First-principles data

monoclinic HfO2 (P21/c), interstitial C by DFT-HSE06 (remark: a lower state may be missing; the host's gap may be too narrow; this method missed its lab check) -> transition level (4+/2+) above Ev 2.21 eV, transition level (4+/2+) below Ec 3.47 eV
cubic InP (F-43m), He in an interstitial site at the intrinsic (111) stacking fault, charge 0, relative to its lowest site in the bulk by PBEsol on rescaled r²SCAN geometries (VASP) (remark: not checked against measurements) -> defect site energy at a distance of 1.8 Å from the central plane of the fault in the anion-face direction (coordination: 3 In, 3 P) -0.167 eV
a-InGaZnO4 obtained at a quenching rate of 3 K ps⁻¹, O atom (bonded to 3 In and 1 Zn; 2.84 Å from the defect) at interstitial H (charge -1; as a hydroxyl; nearest metals Zn at 2.3 Å, Zn at 2.6 Å, Zn at 2.6 Å, In at 2.7 Å and Zn at 2.9 Å) by DFT-r2SCAN (remark: not checked against measurements; a learned potential made the glass; metals trap two of the electrons, and in HSE06 such forms are almost never as stable as charge +1; includes a lasting rearrangement of the glass; without the cell's charged background, about 0.2 eV higher per unit of positive charge; with the core hole its sign may differ) -> initial-state O 1s core-level binding energy shift relative to the O average in the defect-free film 0.15 eV, initial-state ΔBE(O 1s) vs. the same atom without the defect 0.31 eV
a-SiO2 with OH coverage of 4.1 nm⁻², surface Si atom (bonded to 4 O, and to O of the adsorbate; 1.5 Å below the adsorbate-free surface's top heavy atom) beside intact adsorbed AlMe2(OiPr), coverage 0.69 per nm² by r²SCAN ΔSCF on r²SCAN+rVV10 geometries (remark: its lab check passed, but had no case like this; one small patch, and a learned potential made the glass; the surface is metastable, as it has a lower form; at best metastable, as a reacted form is lower) -> Si 2p3/2 core-electron binding energy (CEBE) from the adsorbate-free substrate's vacuum level on a scale anchored to one measured line 109.30 eV, XPS chemical shift of Si 2p3/2 from the substrate component 0.44 eV, initial-state term of ΔEB(Si 2p3/2) relative to the substrate line 0.59 eV, final-state (screening) contribution to the Si 2p3/2 binding energy shift from the substrate line -0.15 eV